- SnCd2SSe2 (space group P3m1): LAK theoretical smallest direct gap 1.279 eV
- Au3 Ta2 (space group Fmmm): HISS theoretical band gap 0.0 eV
- Cd2 Hg3 S6 Zn1 (space group Cm): r²SCAN+D4 volume 24 Å³/atom
- Na2LiMoF6 (space group Fm-3m): MS0 (remark: doubtful) hole mass (harmonic mean over directions) 5.365 m_e
- Ge1 Ni1 Sr1 Zn2 (space group Cmcm): r²SCAN+rVV10 volume 18 Å³/atom
- Cd1 F6 Si1 (space group R-3), (10-10)-plane biaxial strain: +1%: SevenNet-0 (machine-learned potential) volume 14 Å³/atom
- Ca2 S3 Y1 (space group P-3m1): HSE06 theoretical band gap 0.0 eV
- Mg2Pd3Sb (space group P-3m1): r2SCAN phonon-limited resistivity at 300 K 17 μΩ cm
- C4 V4 W1 (space group I4/m): r2SCAN density of states within about 0.2 eV of the Fermi level 0.480 states/eV per atom
- Al1 In1 Y1 Zr1 (space group P4mm): LDA volume 21 Å³/atom
- Mn1 O6 Pb2 Te1 (space group Fm-3m): PBEsol (remark: not the ground state; doubtful: the k-mesh, or the interpolation on it, may be too coarse; without LO-TO splitting) top optical phonon 579 cm-1
- Al4 Cd1 O8 Zn1 (space group F-43m): PET-OMAD-S (machine-learned potential) shear modulus (Hill average) 82.26 GPa, Young's modulus (Hill average) 215.8 GPa, elastic constant C11 259.9 GPa, elastic constant C12 156.4 GPa, elastic constant C44 112.2 GPa, Poisson's ratio (Hill average) 0.312
- Ga1 Ge2 Sb1 Se5 (space group P3m1): r²SCAN+rVV10 density of states within about 0.2 eV of the Fermi level 0.233 states/eV per atom
- Ag1 Au1 Cu1 Pd1 (space group P4mm): r2SCAN resistivity from phonons at 300 K (in the basal plane) 2.394 μΩ cm, resistivity from phonons at 300 K (along c) 2.226 μΩ cm, electron-phonon coupling constant λ 0.105, electrons' mean free path at 300 K 50.41 nm
- F2 La1 Lu1 S2 (space group C2/m): LDA (remark: doubtful: it includes the strain energy of another functional's geometry) energy of mixing from LaSF and LuSF in the P63/mmc structure 23.25 meV/atom
- Ta3 Ti1 (space group P4/mmm): HSE06 (remark: doubtful: it includes the strain energy of another functional's geometry) energy of formation 0.1 eV/atom